First-principles data

The band of the scissor of AsH2 bonded to Si (one mode per cell) at the reacting site after the step AsH3(g) → AsH2* + H* (at the two atoms of one dimer (bare Si and bare Si)) on clean Si(001)-(2×1) surface (supercell cross-section 2.4 nm²) was studied in r2SCAN+rVV10 (remark: not checked against measurements; this method's intensities are noisy on Si and Ge, and weak ones by twofold or more; the product may have lower forms), where its infrared intensity (per cell, field normal to the surface) equals 0.3 km/mol.
Within r2SCAN+rVV10, the band of the bend of OH bonded to Si (mixed with the Si-O stretch of OH bonded to Si; motion of the slab's own bonds; one mode per cell) at the reacting site before the step O-H* + SiMe3(OEt) → O-SiMe3* + EtOH on amorphous SiO2 with 4.1 OH/nm² (supercell cross-section 1.5 nm²) (remark: not checked against measurements; one small patch, and a learned potential made the glass; less sure, as it couples to atoms that were held) is found to have an infrared intensity (per cell, field normal to the surface) of 69 km/mol.